{"formula": "Na4LiBiO5", "sg": "C2/m", "xc": "r2SCAN+SOC", "valence-band spin-splitting energy [meV]": 0.00, "spin-splitting parameter α of the valence band [eV Å]": 0.00, "conduction-electron spin splitting [meV]": 0.00, "spin-splitting parameter α of the conduction band [eV Å]": 0.00}
{"formula": "BaCuBSe3", "sg": "C2/m", "xc": "r2SCAN+SOC", "valence-band spin-splitting energy [meV]": 0.00, "spin-splitting parameter α of the valence band [eV Å]": 0.00, "conduction-electron spin splitting [meV]": 0.00, "spin-splitting parameter α of the conduction band [eV Å]": 0.00}
{"formula": "paraelectric cesium dihydrogen phosphate", "xc": "r2SCAN+SOC", "valence-band spin-splitting energy [meV]": 0.00, "spin-splitting parameter α of the valence band [eV Å]": 0.00, "conduction-electron spin splitting [meV]": 0.00, "spin-splitting parameter α of the conduction band [eV Å]": 0.00}
{"formula": "rubidium rhodizonate", "sg": "C2/m", "xc": "r2SCAN+SOC", "valence-band spin-splitting energy [meV]": 0.00, "spin-splitting parameter α of the valence band [eV Å]": 0.00, "conduction-electron spin splitting [meV]": 0.00, "spin-splitting parameter α of the conduction band [eV Å]": 0.00}
{"formula": "Na2ThAs2", "sg": "P-3m1", "xc": "r2SCAN+SOC", "valence-band spin-splitting energy [meV]": 0.00, "spin-splitting parameter α of the valence band [eV Å]": 0.00, "conduction-electron spin splitting [meV]": 0.00, "spin-splitting parameter α of the conduction band [eV Å]": 0.00}
{"formula": "C11H11N5O7", "sg": "P-1", "xc": "r2SCAN+SOC", "valence-band spin-splitting energy [meV]": 0.00, "spin-splitting parameter α of the valence band [eV Å]": 0.00, "conduction-electron spin splitting [meV]": 0.00, "spin-splitting parameter α of the conduction band [eV Å]": 0.00}
{"formula": "AcMgGeBr", "sg": "R-3m", "xc": "r2SCAN+SOC", "valence-band spin-splitting energy [meV]": 0.00, "spin-splitting parameter α of the valence band [eV Å]": 0.00, "conduction-electron spin splitting [meV]": 0.00, "spin-splitting parameter α of the conduction band [eV Å]": 0.00}
{"formula": "Fr2AgAs", "sg": "Cmcm", "xc": "r2SCAN+SOC", "valence-band spin-splitting energy [meV]": 0.00, "spin-splitting parameter α of the valence band [eV Å]": 0.00, "conduction-electron spin splitting [meV]": 0.00, "spin-splitting parameter α of the conduction band [eV Å]": 0.00}
{"formula": "Na6O(PO4)I", "sg": "F-43m", "xc": "r2SCAN+SOC", "valence-band spin-splitting energy [meV]": 21, "conduction-electron spin splitting [meV]": 0.00}
{"formula": "CuMgAuO4", "sg": "Imma", "xc": "r2SCAN+SOC", "valence-band spin-splitting energy [meV]": 0.00, "spin-splitting parameter α of the valence band [eV Å]": 0.00, "conduction-electron spin splitting [meV]": 0.00, "spin-splitting parameter α of the conduction band [eV Å]": 0.00}
{"formula": "Ca3La2UP6", "sg": "C2/m", "xc": "r2SCAN+SOC", "valence-band spin-splitting energy [meV]": 0.00, "spin-splitting parameter α of the valence band [eV Å]": 0.00, "conduction-electron spin splitting [meV]": 0.00, "spin-splitting parameter α of the conduction band [eV Å]": 0.00}
{"formula": "LiCuSe", "sg": "Pnma", "xc": "r2SCAN+SOC", "valence-band spin-splitting energy [meV]": 0.00, "spin-splitting parameter α of the valence band [eV Å]": 0.00, "conduction-electron spin splitting [meV]": 0.00, "spin-splitting parameter α of the conduction band [eV Å]": 0.00}
{"formula": "TaVCo2Sn2", "sg": "Pm", "xc": "r2SCAN+SOC", "valence-band spin-splitting energy [meV]": 0.00, "spin-splitting parameter α of the valence band [eV Å]": 0.05, "conduction-electron spin splitting [meV]": 0.00}
{"formula": "BiSbOS2", "sg": "P4/nmm", "xc": "r2SCAN+SOC", "valence-band spin-splitting energy [meV]": 0.00, "spin-splitting parameter α of the valence band [eV Å]": 0.00, "conduction-electron spin splitting [meV]": 0.00, "spin-splitting parameter α of the conduction band [eV Å]": 0.00}
{"formula": "Na3Ga3GeO8", "sg": "R-3m", "xc": "r2SCAN+SOC", "valence-band spin-splitting energy [meV]": 0.00, "spin-splitting parameter α of the valence band [eV Å]": 0.00, "conduction-electron spin splitting [meV]": 0.00, "spin-splitting parameter α of the conduction band [eV Å]": 0.00}
{"formula": "Rb4TlY3O8", "sg": "R-3m", "xc": "r2SCAN+SOC", "valence-band spin-splitting energy [meV]": 0.00, "spin-splitting parameter α of the valence band [eV Å]": 0.00, "conduction-electron spin splitting [meV]": 0.00, "spin-splitting parameter α of the conduction band [eV Å]": 0.00}